Task: estimate the PET-MAD-S 1.6 (machine-learned potential) result for CsCl-type ruthenium monosilicide (-2% uniaxial strain along [110]).
Answer: volume 12 Å³/atom

Q: What does PET-MAD-S 1.6+D3(BJ) (machine-learned potential) give for GaBNAs in P-6m2 (at 0.5 GPa)?
A: The volume is 17 Å³/atom.